Calculated properties

RuIrP (space group F-43m) was studied in r2SCAN, where its Ru 4d partial density of states at the Fermi level per eV per Ru atom equals 1.31, its Ir 5d partial density of states at the Fermi level per eV per Ir atom equals 0.76 and its P 3p partial density of states at the Fermi level per eV per P atom equals 0.14. Within r2SCAN shifted to the HSE06 gap, Ba2Cd2Cu2S5 (space group C2/m) is found to have a principal refractive index at 589 nm (axis close to the bc-plane normal) of 2.51, a RI at 589 nm (6° from the c axis) of 2.62 and a n (E ∥ b, λ = 589 nm) of 2.70. Cs3PaTe4 (space group Cmmm) was studied in r2SCAN+rVV10, where its modulus of elasticity in shear equals 9.8 GPa, its Young modulus equals 25.1 GPa, its Poisson coefficient equals 0.29, its density equals 5.09 g/cm³, its bulk modulus B equals 19.2 GPa and its universal anisotropy factor A_U equals 1.0. Sr3Co2RuO9 (space group P1) was studied in r2SCAN+U, where its number of 3d electrons per cobalt atom in filled states equals 6.8, its E_F-referenced center of mass of the occupied Co 3d partial DOS equals -4.72 eV, its number of 4d electrons per ruthenium atom in filled states equals 5.4, its E_F-referenced center of mass of the occupied Ru 4d partial DOS equals -4.95 eV, its number of 2p electrons per oxygen atom in filled states equals 5.1 and its E_F-referenced center of mass of the occupied O 2p partial DOS equals -2.75 eV.